Calculated properties

The (103) facet of NiPt₂ intermetallic in I4/mmm (terminated by NiPt₂ over NiPt₂) was studied in r2SCAN, where its tensile surface stress averaged over directions equals 3.4 N/m.

a (210)-oriented V₄SiSe₄S₄ surface in F-43m (terminated by Se (out of VSe) over S (out of SeS₂), V, SeS (out of SeS₂), V (out of VSe) and Si) was studied in r2SCAN, where its tensile surface stress averaged over directions equals 0.7 N/m.

Within r2SCAN, the (100) surface of TiIrSi in Pnma (ending in Ti over Ir) is found to have a tensile surface stress averaged over directions of -2.6 N/m.

The (100) facet of YMgNi₄ intermetallic in F-43m (terminated by half a plane of Mg over 2 Ni) was studied in r2SCAN, where its tensile surface stress averaged over directions equals 1.3 N/m.

The (10-11) facet of YIr₃B₂ (yttrium iridium boride) in P6/mmm (terminated by half a plane of Ir over B) was studied in r2SCAN, where its tensile surface stress averaged over directions equals -0.1 N/m.

Within r2SCAN, the (100) facet of Ni₂MnGa intermetallic in Fm-3m (terminated by half a plane of MnGa over 2 Ni) is found to have a tensile surface stress averaged over directions of 3.3 N/m.

The (10-10) surface of Mn2Ge in P-62m (ending in Mn over Ge, Mn and Mn2Ge) was studied in r2SCAN, where its tensile surface stress averaged over directions equals 0.0 N/m.

Within r2SCAN, the (210) facet of NbCoSi (niobium cobalt silicide) in Pnma (terminated by Si over Nb) is found to have a tensile surface stress averaged over directions of 2.8 N/m.

Within r2SCAN, the (100) surface of Fe11Si in Cmmm (ending in Fe11Si over Fe11Si) is found to have a tensile surface stress averaged over directions of 1.9 N/m.

The (11-1) facet of BaMoO₃(SeO₃) in P2₁/c (terminated by O over BaOSe and O) was studied in r2SCAN, where its tensile surface stress averaged over directions equals 0.3 N/m.

Within r2SCAN, the (100) surface of ThSi in Pnma (ending in Th over Si) is found to have a tensile surface stress averaged over directions of 2.0 N/m.

Within r2SCAN, the (10-10) facet of BiZnF₆ (bismuth zinc fluoride) in P-31c (terminated by ZnF₂ over 2 F) is found to have a tensile surface stress averaged over directions of -0.7 N/m.

Within r2SCAN+rVV10, the (0001) facet of Sr₂CaBi₂ intermetallic in P-3m1 (terminated by Sr over Bi) is found to have a tensile surface stress averaged over directions of 0.4 N/m.

Within r2SCAN, the (011) facet of ZrNb₂C₂ (zirconium niobium carbide) in Immm (terminated by Nb over C) is found to have a tensile surface stress averaged over directions of 2.3 N/m.

Within r2SCAN, the (110) surface of Ba2TiNbO6 in Fm-3m (ending in half a plane of O over Ba2TiNbO2) is found to have a tensile surface stress averaged over directions of -0.5 N/m.

Within r2SCAN, the (100) facet of Pt₂Al intermetallic in Pnma (terminated by Pt over Pt and Al) is found to have a tensile surface stress averaged over directions of 1.7 N/m.

The (101) surface of LaNi2Si2 in I4/mmm (ending in Si over Ni) was studied in r2SCAN, where its tensile surface stress averaged over directions equals 1.5 N/m.

a (0001)-oriented BiRhGeO₆ surface in P-31c (terminated by half a plane of Bi over 3 O) was studied in r2SCAN, where its tensile surface stress averaged over directions equals -0.5 N/m.

The (100) surface of La2InGa in P4/mmm (ending in half a plane of InGa over 2 La) was studied in r2SCAN, where its tensile surface stress averaged over directions equals 0.8 N/m.

Within r2SCAN, the (10-10) facet of Zr₆FeSb₂ (zirconium iron antimonide) in P-62m (terminated by Zr over Sb) is found to have a tensile surface stress averaged over directions of -0.3 N/m.

Within r2SCAN, the (001) surface of LiSrN in P42/mmc (ending in half a plane of LiN over Sr) is found to have a tensile surface stress averaged over directions of 1.0 N/m.

The (110) facet of Ho₂CdGe₂ (holmium cadmium germanide) in P4/mbm (terminated by half a plane of Cd over Ho) was studied in r2SCAN, where its tensile surface stress averaged over directions equals 1.1 N/m.

The (110) facet of La₂Fe₂O₇ (lanthanum iron oxide) in Fd-3m (terminated by half a plane of O over half a plane of LaFe, half a plane of O and LaFeO₃) was studied in r2SCAN, where its tensile surface stress averaged over directions equals 1.1 N/m.

Within r2SCAN, the (001) facet of Zr₂N (zirconium nitride) in P4₂/mnm (terminated by Zr₂N over Zr₂N) is found to have a tensile surface stress averaged over directions of 0.9 N/m.

Within r2SCAN, the (013) facet of BaSr₂Ga₄ intermetallic in Immm (terminated by half a plane of Ba over Ga) is found to have a tensile surface stress averaged over directions of 0.0 N/m.

a (111)-oriented α-Sn surface in Fd-3m (terminated by Sn over Sn) was studied in r2SCAN, where its tensile surface stress averaged over directions equals 0.0 N/m.

Within r2SCAN, the (010) facet of Mg₂PdGa₂ intermetallic in C2/m (terminated by Mg₂PdGa₂ over Mg₂PdGa₂) is found to have a tensile surface stress averaged over directions of 0.7 N/m.

Within r2SCAN+rVV10, the (001) facet of Tb₆IrBr₁₀ (terbium iridium bromide) in P-1 (terminated by Br over Br and Br) is found to have a tensile surface stress averaged over directions of 0.1 N/m.

Within r2SCAN, the (01-12) facet of AuCrS₂ (gold chromium sulfide) in R-3m (terminated by S over AuCr) is found to have a tensile surface stress averaged over directions of 0.3 N/m.

The (11-2) facet of BiCuO₂ (bismuth copper oxide) in P2₁/m (terminated by BiO over CuO) was studied in r2SCAN+rVV10, where its tensile surface stress averaged over directions equals -0.4 N/m.

Within r2SCAN+rVV10, a (001)-oriented Rb₅GeP₃ surface in Pnma (terminated by Rb over P) is found to have a tensile surface stress averaged over directions of 0.4 N/m.

a (001)-oriented C₆H₈Cl₂CuN₂ surface in C2/m (terminated by 2 H over 2 H) was studied in r2SCAN+rVV10, where its tensile surface stress averaged over directions equals 0.2 N/m.